Simulation summary

| Formula | Space group | Theory | Calculated least direct gap by G0W0 with spin-orbit coupling [eV] | Calculated excess of the least direct gap over the band gap by G0W0 with spin-orbit coupling [eV] |
|---|---|---|---|---|
| Zn2SiS4 | I-4 | G0W0@r2SCAN (with r2SCAN's spin-orbit coupling added) | 4.46 | 0.09 |